Within PBEsol+SOC, AlGaIn2P4 [P3m1] (at a pressure of 4 GPa) (remark: without LO-TO splitting) is found to have a highest-frequency Γ mode without LO–TO splitting of 457 cm-1.
Within PET-MAD-S 1.6 (machine-learned potential), Ba2Ag2AsBi [P-6m2] (remark: without LO-TO splitting) is found to have a highest-frequency Γ mode without LO–TO splitting of 151 cm-1.